First-principles data

r²SCAN+rVV10 gives RbPtPaS3 (space group #63) an average QTAIM atomic volume of Rb of 25.9 Å³, an average QTAIM atomic volume of Pt of 21.2 Å³, an average QTAIM atomic volume of Pa of 18.5 Å³ and an average QTAIM atomic volume of S of 26.4 Å³.
r2SCAN predicts that Sr6Rh2Au (space group #162) has an imaginary dielectric function ε_2 (interband only) at 3 eV of 5.0 and an imaginary dielectric function ε_2 (interband only) at 5 eV of 2.3.
r²SCAN+rVV10 predicts that CuTa2F12 (space group #2) has a stiffness coefficient c24 of 4.5 GPa, a stiffness coefficient c25 of 1.0 GPa, a stiffness coefficient c26 of 7.2 GPa, a stiffness coefficient c34 of 0.3 GPa, a stiffness coefficient c35 of 1.0 GPa and a stiffness coefficient c36 of -1.6 GPa.
r2SCAN gives Sr2RhPt3 (space group R-3m) an average QTAIM atomic volume of Sr of 16.5 Å³, an average QTAIM atomic volume of Rh of 19.5 Å³ and an average QTAIM atomic volume of Pt of 21.7 Å³.